DFT results

According to r2SCAN+rVV10, tetrakis(dimethylamido)hafnium adsorbed on a full inhibitor layer of benzenethiol (bound by PhSH → C6H5* + S* + ½ H2; 2.0 per nm²) on W(110) (clean surface) (supercell area of 1.48 nm²) has a shortest distance from the molecule's H to the surface's W of 3.08 Å, a height of the precursor's Hf above the undisturbed layer's top heavy atom of 3.6 Å and a net Bader charge of the adsorbed molecule of 0.01 e.